| compound | space group | case | functional | remark | result |
|---|---|---|---|---|---|
| europium copper antimonide EuCuSb | #194 | - | r2SCAN | doubtful: the average over energy may be far from the value at the Fermi level itself, and can even change the other way | average DOS within approximately ±0.4 eV of the Fermi level 2.074 states/eV per atom; spin polarisation in the vicinity of the Fermi level 97.65 % |
| platinum boride Pt2B | #194 | substitutional Cl on the B site, substitution level 1/8 | r2SCAN+D3(BJ) | - | ΔE_sub 3.6 eV |
| YZrB4 | P6/mmm | (11-20) surface, 4.8 Å film | HSEsol | doubtful: it includes the strain energy of another functional's geometry | surface energy per unit area 3.2 J m⁻² |
| yttrium palladium zinc silicide Y2Pd4ZnSi3 | #115 | neutral Pd vacancy defect (site 1 of 3), periodic cell with 30 atoms | r2SCAN | - | average DOS within approximately ±0.4 eV of the Fermi level 0.476 states/eV per atom |
| Cs4Sn2BrCl3I4 | C2/m | - | HSE06 | - | formation energy -1.5 eV per atom |
| Ni2AuSn4 intermetallic | #166 | (11-20) facet, 8.4-Å-thick slab | r2SCAN+rVV10 | - | work function φ 4.7 eV |
| In2Ga2SSe3 | #156 | - | r2SCAN+D3(BJ) | - | a-axis length 3.845 Å; unit-cell edge length c 16.39 Å |
| yttrium lead carbide Y3PbC | #221 | - | WC | - | average DOS within approximately ±0.4 eV of the Fermi level 0.441 states/eV per atom |
| VSbO5 | #15 | neutral vanadium vacancy defect, 28-atom host supercell, chemical potentials taken from the elemental phases | PBEsol | - | E_form 13.2 eV |
| Hg2SiTe4 | #121 | - | r2SCAN+rVV10+SOC | doubtful: it includes the strain energy of another functional's geometry | formation energy -0.1 eV per atom |
| Pt7Cu | Fm-3m | - | r2SCAN+SOC | - | average DOS within approximately ±0.4 eV of the Fermi level 1.068 states/eV per atom |
| SrPd4In6 intermetallic | #121 | - | PBEsol | - | c33 148.1 GPa; c44 30.08 GPa; ν_VRH 0.339; polycrystalline longitudinal sound velocity 3.948 km/s; S-wave velocity of the polycrystalline material 1.950 km/s; Debye temperature from elastic constants 232.6 K |
| Ti9Zn3CN2 | #164 | - | PBEsol | - | formation energy -0.9 eV per atom |
| V2Pd | Fd-3m | neutral V vacancy, 24-atom cell | vdW-DF3-opt1 | doubtful: the average over energy may be far from the value at the Fermi level itself, and can even change the other way | average DOS within approximately ±0.4 eV of the Fermi level 1.027 states/eV per atom |
| Ag3ZnAl6 intermetallic | #164 | neutral Ag on the Zn site, 40-atom host supercell, chemical potentials taken from the elemental phases | HSE06 | doubtful: it includes the strain energy of another functional's geometry | E_form -0.2 eV |
| Ba3Sc2Bi4 intermetallic | #12 | (010) facet, 9.9-Å-thick slab | PET-MAD-S 1.6 (machine-learned potential) | - | surface energy per unit area 0.7 J m⁻² |